Ca2ZnTe3 (P-3m1)
functional: DFT (LDA)
remark: without LO-TO splitting
highest zone-center phonon: 236 cm⁻¹

ZnInAlSeTe3 (P1)
functional: HSE12
remark: without LO-TO splitting
highest zone-center phonon: 340 cm⁻¹

gallium niobate (F-43m)
functional: SevenNet-0 (machine-learned potential)
bulk modulus: 81 GPa

K4NaAg3O4 (I-42m)
functional: DFT-r2SCAN
electron effective mass: 0.33 electron masses

LuCuSi (P6_3mc)
functional: DFT-PBEsol
remark: without LO-TO splitting
highest zone-center phonon: 332 cm⁻¹

NbRu2In (Fm-3m)
functional: optB88-vdW
density of states within about 0.4 eV of the Fermi level: 0.238 states/eV per atom

W2CuNi (P4/mmm)
functional: TM
density of states within about 0.2 eV of the Fermi level: 1.007 states/eV per atom
mean Fermi velocity: 3.250 10⁵ m/s

Ru4S3OCl4 (P3m1)
functional: BEEF-vdW
remark: doubtful: it relaxed to a cell whose proportions differ from the given one's by over 8%
formation energy: -0.46 eV per atom

ScIr2In (P4/mmm)
functional: vdW-DF2
density of states within about 0.2 eV of the Fermi level: 0.242 states/eV per atom
mean Fermi velocity: 5.405 10⁵ m/s

antifluorite sodium sulfide
functional: DFT (LDA)
Poisson's ratio (Hill average): 0.251
longitudinal speed of sound in a polycrystal: 5.521 km/s
transverse speed of sound in a polycrystal: 3.185 km/s
elastic Debye temperature: 377.1 K

ScTaO4 (I-4m2)
functional: SevenNet-l3i5 (machine-learned potential)
remark: without LO-TO splitting
highest zone-center phonon: 658 cm⁻¹

Mg5STe4 (I-4)
functional: PET-MAD-S 1.6 (machine-learned potential)
lowest optical phonon at the zone centre (negative if imaginary): 65.04 cm⁻¹

Pt2Fe7 (P-31m)
functional: DFT-PBEsol
formation energy: 0.05 eV per atom

AgGa2AsTe2 (I-4m2)
functional: DFT-PBEsol
bulk modulus: 54 GPa

MgLi2SiSe4 (I-42m)
functional: DFT-PBEsol
volume: 23.1 Å³ per atom

LaCuS2 (P3m1)
functional: HISS
remark: without LO-TO splitting
highest zone-center phonon: 319 cm⁻¹

ordered Cs0.5Rb0.5SrAs (P4mm)
functional: DFT-r2SCAN
lowest optical phonon at the zone centre (negative if imaginary): 29.28 cm⁻¹

anticotunnite lithium oxide, -0.5% uniaxial strain along [010]
functional: DFT-r2SCAN
static dielectric constant: 13.0
measured: unstrained Li2O (Fm-3m): static permittivity 8.1 (single crystal, 298 K)

ordered Sn0.5Ge2.5C (Cmm2), at 8 GPa
functional: HSE12s
remark: doubtful: the cell's symmetry or starting geometry may have kept it from a lower structure
density of states within about 0.2 eV of the Fermi level: 0.166 states/eV per atom

ordered Mg0.25Cd0.75S0.5Se0.5 (R3m), +2% biaxial strain in the (0001) plane
functional: DFT-HSE06
calculated smallest direct gap: 1.261 eV
energy relative to the unstrained cell: 6.703 meV/atom
mean in-plane stress, positive in tension: 2.501 GPa

NbVAu2 (P4/mmm)
functional: PET-OMat-S (machine-learned potential)
remark: without LO-TO splitting
highest zone-center phonon: 188 cm⁻¹

ordered In0.5Ga0.5O (R-3m)
functional: r²SCAN+D3(BJ)-ATM
density of states within about 0.4 eV of the Fermi level: 0.038 states/eV per atom

SrMg4Sc (F-43m), +1.6% uniaxial strain along [110]
functional: DFT-HSE06
calculated band gap: 0.00 eV

ZrZnAg (I4mm)
functional: AM05
formation energy: -0.14 eV per atom